Computed values

Compound, Symmetry, Method, Remark, "Computed band gap on the k-point mesh, which may exceed the true gap (0 if below 0.1 eV) [eV]"
Eu₂Zn₅Si₃, P4mm, PBE+U, -, 0.00
MgGd₃Co₈, R3m, PBE+U, -, 0.00
LiMn2Ge3O9, P-1, PBE+U, -, 1.35
HgCoF₅, P2₁/c, r²SCAN, -, 1.08
Er₃Cr₄Ge₄, Immm, PBE, 4f levels left out, 0.00
BaFe2P4, Fddd, PBE, -, 0.00
Sr₈VGe₂O₁₄, C2, PBE+U, -, 1.86
PrVSb₃, Pbcm, PBE, 4f levels left out, 0.00
Cu₂CoNiF₆, R3̄, r²SCAN, -, 0.00
AgCdCoF₆, P3̄1c, r²SCAN, -, 0.00
LuFe₂Ga, Pnma, PBE, -, 0.00
Fe4Ta2O9, P1, r²SCAN, -, 0.86
Be₁₅Tm₆Fe₈, Fm3̄m, PBE, 4f levels left out, 0.00
DyFe2Al10, Cmcm, PBE, 4f levels left out, 0.00
EuZrS3, Pnma, PBE+U, -, 0.67
Mg₃Y₁₆Ni₄Al, R3m, PBE, -, 0.00
Rb₂LiVO₄, Cmc2₁, PBE+U, -, 3.98
Li3CuV2O6, C2/m, PBE+U, -, 0.16
CaNiV₃O₁₀, P1̄, r²SCAN, -, 0.66
EuPt₈NiAl₂, I4₁/amd, PBE+U, -, 0.00